Simulation summary

Compound & Space group & System & Theory & Remark & Density of states within about 0.2 eV of the Fermi level [states/eV per atom] \\
\hline
Nb$_{2}$LiNaSe$_{6}$ & R32 & at 6 GPa & PW91 & doubtful & 0.186 \\